hydroxylated (1̄11) face of monoclinic-phase HfO₂ bearing 2.3 terminal and 2.3 bridging OH groups per square nanometer, I atom (in HfI3; bonded to Hf) of the adsorbed product of the step O-H* + HfI4 → O-HfI3* + HI, coverage 0.76 × 10¹⁴ cm⁻² by PBEsol ΔSCF on r2SCAN+rVV10 geometries (remark: not checked against measurements; the product may have lower forms) => I 3d5/2 core-level shift (CLS) from the line of I bound to Hf in gas-phase HfI₄ -2.22 eV
Ta (space group Im-3m), Hf on Ta's site by r2SCAN + defect scattering theory => dρ_0/dc (c → 0) 0.864 μΩ cm per at.%
model native oxide of Mo: a-MoO₃, 4.1 OH nm⁻², reaction MoCl5 → MoCl4* + Cl* at a full inhibitor layer of butanethiol (bound by BuSH + OH* → C4H9S* + H2O; 4.1 per nm²), less one molecule per cell,, lateral cell area: 1.46 nm² by r2SCAN+rVV10 (remark: not checked against measurements; a structure isn't fully relaxed; from a constrained structure, not a true saddle; may be too low, as electrons probably enter the slab's coarsely sampled conduction band; one patch of a glass that a learned potential made) => transition-state energy relative to the separated reactants -0.06 eV, activation energy from the adsorbed state 0.82 eV, TS energy on the inhibited surface relative to that on the uninhibited surface, each at its best site 0.72 eV
wurtzite AlN with Mg on 8.33% of the cation sites and Ti on 8.33% of the cation sites, (0001) film at -1% biaxial strain, one quasi-random Al40Mg4Ti4N48 cell, single domain by r2SCAN (remark: not checked against measurements) => e33 1.54 C/m², e31 -0.63 C/m², e15 -0.32 C/m², clamped-film piezoelectric coefficient e31,f -1.15 C/m²
gas-phase dissociative electron attachment e⁻ + nBu → CH3CH2CH2CH⁻ + H, parent molecule: butyl radical by CCSD(T)//ωB97X-D3(BJ) (remark: not checked against measurements) => thermochemical onset at 0 K 4.00 eV
O vacancy in TiN(001)/m-ZrO₂(010)/TiN(001), mixed Ti/Zr site (1 Ti, 2 Zr), 2.0 Å from the electrode's outermost plane at interface 2, 9.2×10¹³ cm⁻² by LAK (remark: one site in one model) => number of electrons transferred from the defect to the electrode (Bader) 0.53
Al₃Ru₂ (space group #139), antisite Al on the Ru sublattice by RPBE + dilute-defect thermodynamics (remark: not checked against measurements; uses lower magnetic states in which it wasn't relaxed) => effective formation energy at 300 °C in the stoichiometric crystal 1.77 eV, effective formation energy at 300 °C with 0.2 at.% excess Al 0.00 eV, effective formation energy at 300 °C with 0.2 at.% excess Ru 3.56 eV
reaction Cu(hfac)2(g) + 4 [AlH(CH3)2]2(g) → CuAl2(s) + 2 Al(hfac)(CH3)2(g) + 4 Al(CH3)3(g) + 4 H2(g), hfac: hexafluoroacetylacetonate by RPBE//rev-vdW-DF2 (remark: this method missed its lab check, putting depositions too far uphill) => E_elec(products) − E_elec(reactants) -2.69 eV, free energy of reaction, ΔG_r, at 200 °C and a partial pressure of 1 bar for each gas -6.26 eV, free energy of reaction, ΔG_r, at 300 °C and a partial pressure of 1 bar for each gas -6.94 eV, free energy of reaction, ΔG_r, at 400 °C and a partial pressure of 1 bar for each gas -7.63 eV
cubic yttrium oxide, Ru atom occupying an Y lattice site, site 8a, first coordination shell 6 × O, average site–O distance 2.28 Å by HSE06 (remark: less sure for a partly filled d or f shell; the host's gap may be too narrow) => double donor level (2+/1+) above E_v 1.84 eV, double donor level (2+/1+) below E_c 3.81 eV, donor level (1+/0) above E_v 2.88 eV, donor level (1+/0) below E_c 2.77 eV, acceptor level (0/1-) above E_v 3.83 eV, acceptor level (0/1-) below E_c 1.83 eV
C at the Σ11 (332)[1-10] symmetric tilt grain boundary in fcc Cu, 0.83 solute atoms per nm² by r2SCAN (remark: this method missed its lab check) => minimum segregation energy over all sites, relative to the most stable bulk Cu site (negative if bound) -0.93 eV
post-abstraction complex for WBr₅ + SiH₃ → WBr₄ + SiH₃Br (gas phase), multiplicity = 3 by PBE0-D3(BJ)//ωB97X-D3(BJ) (remark: not checked against measurements; strong spin-orbit coupling is left out) => ΔH(298 K) relative to separated reactants -218.4 kJ mol⁻¹
bare Mo(110) slab, Ge atom (in GeH; bonded to H, and to 4 Mo of the surface) of reacted GeH4 (split into GeH (on Mo) and 3 × H (on Mo)), coverage 0.89 × 10¹⁴ cm⁻² by PBEsol ΔSCF on r2SCAN+rVV10 geometries (remark: not checked against measurements; a 3p hole stands in for the 3d one; other products may be lower) => Ge 3d5/2 BE shift from Ge with 4 bonded H neighbors in GeH₄ vapor (WF of the adsorbate-free surface added) -3.53 eV
gas-phase reaction TaF5(SMe2) → TaF5 + Me2S by a collision-limit estimate on ωB97M(2)//PBE0-D3(BJ) (remark: not checked against measurements) => upper-bound log10 k(p→∞) at 200 °C, with k in s⁻¹ 6.8, upper-bound log10 k(p→∞) at 300 °C, with k in s⁻¹ 8.7, upper-bound log10 k(p→∞) at 400 °C, with k in s⁻¹ 10.1
two-atom system of uncharged Be and Cu in free space, lowest electronic state found, unrestricted calculation by scalar-relativistic r2SCAN => total spin squared ⟨S²⟩ at an interatomic distance of 0.8 Å 0.76, total spin squared ⟨S²⟩ at an interatomic distance of 0.9 Å 0.76, total spin squared ⟨S²⟩ at an interatomic distance of 1 Å 0.77, total spin squared ⟨S²⟩ at an interatomic distance of 1.1 Å 0.77, total spin squared ⟨S²⟩ at an interatomic distance of 1.2 Å 0.77, total spin squared ⟨S²⟩ at an interatomic distance of 1.3 Å 0.77
reaction of the H₂PO₄⁻ anion with Si(OSiH₃)₂(OH)–OSiH₃ (model compound for SiO₂) that cleaves the Si–O linkage in water, extra explicit waters: 3, etchant: 1 M, mechanism: associative by B3LYP-D4/C-PCM (remark: this method missed its lab check) => Gibbs free energy at 25 °C of the upper point relative to the lower point (points taken from the ωB97M-V barrier) 60.8 kJ mol⁻¹
cleavage of adsorbed cyclo[CH(SiCl₃)CHCHCHCH] into adsorbed cyclopentadienyl and adsorbed SiCl₃ on the Si-terminated NiSi₂(111) surface by rev-vdW-DF2 => stretched Si-C bond length in the TS geometry (bond breaking) 2.10 angstrom, transition-state imaginary-mode wavenumber with immobile slab atoms, sign dropped 43 cm-1, q_ads(TS), net Bader charge -0.58 e, ZPE correction to the forward barrier -0.05 eV
gas-phase ion-pair formation e⁻ + GeHMe2Cl → GeHMeCl⁺ + CH3⁻ + e⁻ by CCSD(T)//ωB97X-D3(BJ) (remark: not checked against measurements) => thermochemical onset at 0 K 10.81 eV
gaseous TaHCl⁺, triplet, cation of: chlorohydridotantalum by ωB97X-D3(BJ) => Ta-H internuclear distance 1.732 angstrom, Ta-Cl internuclear distance 2.175 angstrom, angle Cl-Ta-H 107 deg
diamond cubic silicon (space group #227), substitutional C impurity adjacent to a substitutional Au impurity, M_tot = 1 μ_B at q = 0, M_tot = 2 μ_B at q = -1 by DD-r2SCAN (remark: the spin is unsure) => acceptor level (0/1-) above E_v 0.57 eV, acceptor level (0/1-) below E_c 0.57 eV
SiGe (F-43m) with In on 3.12% of the Si sites (7.3×10²⁰ cm⁻³), ordered alloy, periodic array of neutral dopants, at the undoped r2SCAN lattice, no spin-orbit coupling by LAK on r2SCAN geometries (remark: not checked against measurements) => E_V − E_F (undoped host with the same number of holes in jellium) 0.289 eV
β-silicon nitride, interstitial Ti atom, overall spin moment 2 μB when the defect charge is 0, 1 μB when it is -1, metastable arrangement when it is 0 by HSE06 (remark: one charge is never the lowest (negative U); such energies were too low in their lab check) => vertical emission energy for radiative electron capture at charge state 0 1.30 eV, vertical photoionisation energy for electron release from charge state -1 3.15 eV, vertical luminescence energy for valence-band hole capture, initial defect charge -1 2.61 eV, Franck-Condon photoionization energy for hole release from charge 0 4.46 eV
cubic aluminum arsenide, interstitial O atom, in the lowest-energy configuration along its migration path by HSE06 (remark: a rival form or path lies close; not checked against measurements) => elastic dipole P at charge -2, Fermi level at the valence band maximum, with P_ij = P δ_ij (positive for expansion of the host) 1.3 eV
gas-phase DEA reaction ScCl₂(NCO) + e⁻ → ScCl(NCO) + Cl⁻ by ωB97M-V//ωB97X-D3(BJ) (remark: not checked against measurements; unsure, as CCSD(T) disagrees) => thermochemical onset at 0 K 1.61 eV
the reaction Al(iPr-amd)(CH3)* → Al(CH3)* + iPr-amd* on Al/Ni-terminated NiAl(110), iPr-amd: N,N'-diisopropylacetamidinate by RPBE//rev-vdW-DF2 (remark: this method puts whole depositions too far uphill) => Δ_rE for separately adsorbed species 0.49 eV